When CaTiO3 (perovskite, Pnma) is measured, the electronic permittivity is 6.3 and the size of the birefringence is 0.017 (at 589 nm). When CaTiO3 (perovskite, orthorhombic, Pnma) is measured, the refractive index is 2.38 (at 589 nm). Calculations on calcium titanate (CaTiO$_3$) (space group R-3) with DFT (PBEsol) yield a lowest zone-center optical phonon frequency (negative if imaginary) of 186.6 cm^-1, an average ε$_∞$ of 4.744, a directionally averaged long-wavelength refractive index of 2.178 and a birefringence Δn (n$_e$ − n$_o$) of -0.241.